First-principles data

| compound | symmetry | case | functional | remark | DOS within ~0.4 eV of E_F [states/eV per atom] |
|---|---|---|---|---|---|
| HfTa3C4 | Cmmm | point defect O_i^{×}, 32 atoms per supercell | optB88-vdW | - | 0.276 |
| HfPd3Ga2 | P-3m1 | Cd substituting for Pd (next to 7 Ga, 1 Hf and 6 Pd), 1 in 18 | HSE06 | - | 0.358 |
| Y4ZrN5 | I4/m | - | r²SCAN+SOC | - | 0.144 |
| Ba5Ga5Sn | P-6m2 | point defect Pb_Sn, 1 of 4 replaced | r²SCAN | doubtful | 0.335 |